First-principles data

crystal, case, theory, remark, result
the reaction CH2NH2* → CH2* + NH2* on Al/Co-terminated CoAl(110), -, optB88-vdW//rev-vdW-DF2, not checked against measurements, reaction energy at infinite separation of the adsorbed species -0.29 eV
gas-phase reaction SiH3(OEt) → SiH3(OH) + C2H4, -, PBE0-D3(BJ), not checked against measurements, enthalpy change of the reaction at 298 K 70.3 kJ mol⁻¹; reaction entropy at a temperature of 298 K and a pressure of 1 bar 152 J/(mol K)
gas-phase reaction ZrI3 → ZrI2 + I, -, a collision-limit estimate on CCSD(T)//PBE0-D3(BJ) with Lindemann falloff, not checked against measurements; a ground state's spin is unsure, decadic logarithm of the maximum rate coefficient in s⁻¹ at 300 °C in 100 Pa of N2 -19.3
decomposition of adsorbed CHCCH to adsorbed CHC and adsorbed CH on the Mo(110) surface, -, rev-vdW-DF2, not checked against measurements, reaction energy at infinite separation of the adsorbed species -0.78 eV
"(Y, Cl) co-doped rutile TiO2 with 1 Y replacing Ti and 1 Cl replacing O in 8 formula units", "lowest-energy configuration found, relaxed to zero stress, space group Cm, parent rutile axes with a ≤ b", PBEsol, "not checked against measurements; the cell is polar, so this may be a frozen ferroelectric's response; undoped rutile TiO2 comes out much too soft; includes local shifts around the defects", "ionic polarisation (point-charge model, formal valences) 18.8 μC cm⁻²"
gas-phase dissociative electron attachment e⁻ + AlMe(NiPr2) → AlMe + NiPr2⁻, -, ωB97M-V//ωB97X-D3(BJ), not checked against measurements, 0 K thermochemical limit for the reaction 1.41 eV
decomposition of chemisorbed or physisorbed CHNH to surface-bound HCN and H on Al/Ir-terminated IrAl(110), -, rev-vdW-DF2, this method missed its lab check, forward activation barrier from the adsorbed reactant 1.47 eV
amorphous Al2O3 with 7.2 OH/nm², "reaction [C5H9O2]* + Mo(CO)6 → [C5H9O2]Mo(CO)5* + CO at a full inhibitor layer of pivalic acid (bound by tBuCOOH + OH* → C5H9O2* + H2O; 3.6 per nm²), 1.11 nm² surface unit cell, gas-phase pressure of 10 Pa", transition-state theory on HSE06-D3(BJ)//r²SCAN+rVV10, not checked against measurements; one patch of a glass that a learned potential made; the slab has a lower form; with estimated vibrations, "Arrhenius activation energy of the surface reaction starting from the adsorbed state at 250 °C 1.86 eV; log10 of the first-order rate constant for reaction of the adsorbed species, in s⁻¹, at 250 °C -5.6; log10(k_rev/s⁻¹) at 250 °C 9.1; log10 of the reactive sticking coefficient at 250 °C -19.3"
aqueous H2O2 oxidation of the Si–H bond in the SiGe model cluster Si(GeH3)(SiH3)2–H, "3 additional explicit water molecules, 1 M etchant, single-step oxidation", ωB97M-V/SMD//B3LYP-D4, "this method missed its lab check; the change with temperature is unreliable; B3LYP-D4 and ωB97M-V disagree, so the saddle may be misplaced; probably too high, as this functional overestimates saddles with a long O-O bond", activation free energy at 80 °C (largest rise from the reactants or any earlier minimum) 190.6 kJ mol⁻¹; log10(k_Eyring/s⁻¹) per bond at 80 °C with 1 mol/L etchant -15.3
product complex of the gas-phase ligand exchange Ti(N(CH3)2)4 + AlCl3 → Ti(N(CH3)2)3Cl + Al(N(CH3)2)Cl2, spin multiplicity 1, PW6B95-D3(BJ)//ωB97X-D3(BJ), not checked against measurements, relative enthalpy at 298 K (vs. separated reactants) -196.9 kJ mol⁻¹
oxygen vacancy in a stack of (001)-oriented monoclinic HfO2 between two Ti3AlC(001) electrodes, "3-fold Hf-coordinated site in m-HfO2, 8.7 Å from the electrode's outermost plane at interface 1, 7.5×10¹³ cm⁻²", HSE06, one site in one model; includes a false magnetism of the electrode; far spins add noise; not checked against measurements, "E_f(E_F,electrode) relative to molecular O2 6.58 eV; oxygen scavenging energy of this site, with the O ending as an interstitial in the electrode interior (negative = favorable) 2.59 eV; energy to transfer this site's O onto an already vacant C site of the electrode (negative if energetically favourable) 1.32 eV; energy change on moving this site's O atom to the closer interface (negative if energetically favorable) 1.22 eV"
[Cu(H2O)4]⁺(aq) + C2H8N2(aq) ⇌ [Cu(C2H8N2)(H2O)]⁺(aq) + 3 H2O, "ligand, in any protonation state: ethylenediamine", PBE0-D3(BJ)/SMD//B3LYP-D4 with 12 explicit outer waters, the same calculation in ωB97M-V/SMD missed its lab check; the method's mean absolute error on like measurements is 2.2 log units; a structure keeps a stray imaginary mode, common logarithm of the equilibrium binding constant at 25 °C 8.1
clean RuAl(110) slab, "Br atom (in Br3Ti; bonded to Ti, and to Ru of the surface; one of 3 alike) of reacted TiBr4 (split into Br3Ti (on Al and Ru) and Br (on Ru)), coverage = 1.00/nm2", RPBE ΔSCF on r²SCAN+rVV10 geometries, not checked against measurements; other products may be lower, "chemical shift of the bromine 3d5/2 binding energy relative to bromine bonded to titanium in TiBr4 vapour, corrected by adding the work function of the adsorbate-free surface -2.19 eV"
the Os-rich antiphase boundary on (1 0 0) with displacement vector 1/2[1 -1 1] in CsCl-type OsAl, -, PBEsol with spin–orbit coupling + Landauer transport, the same calculation in r2SCAN missed its lab check on pure metals' clean boundaries, specific resistance (resistance × area) 5.45 fΩ m²; average reflection probability R 86.8 %; areal Landauer conductance 0.1594 ×10¹⁵ S/m²
CH3C(C)CHC(C)CH3(a) → CH3C(C)CHC(C)CH2(a) + H(a) on the Ru(0001) surface with a preadsorbed oxygen density of 3.9 atoms/nm², lateral cell area: 1.02 nm², r²SCAN+rVV10//rev-vdW-DF2, "the same calculation in rev-vdW-DF2 missed its lab check on clean surfaces' barriers; the layer rearranges into a higher form than its reference, and a lower one may exist", "forward activation barrier from the adsorbed reactant 1.09 eV; reverse activation barrier from the separately adsorbed products 0.64 eV; E_TS(covered) − E_TS(clean), both relative to the gas phase 0.90 eV"
gaseous GeI3, name: triiodogermyl radical, CCSD(T)//ωB97X-D3(BJ), "not checked against measurements; probably a little low, as the bonds to iodine come out too short", EA_vert 2.98 eV; first VDE of the corresponding monoanion 4.04 eV